DFT results

At the WC level, the $\mathrm{Ga_{Au}}$ defect (14-fold site) in rhombohedral Mg$_{4}$Au$_{3}$Cu (space group #166) (1 in 12) shows a D(E) averaged from about 0.4 eV below to about 0.4 eV above E$_{F}$ of 0.294 states/eV per atom. At the MN15 level, trigonal BaTlO$_{6}$I (space group #149) shows a calculated largest gap near E$_{F}$ of 5.022 eV and a calculated energy gap between occupied and unoccupied states of 5.022 eV. At the HISS level, a (110)-oriented surface of tetragonal Al$_{2}$SiTe (space group #122) (10.5 Å film) shows a calculated energy gap of 1.22 eV. At the HSE06 hybrid DFT level, monoclinic Be$_{2}$Ge$_{2}$PAs$_{3}$ (space group #5) shows an E$_{form}$ of -0.28 eV atom⁻¹.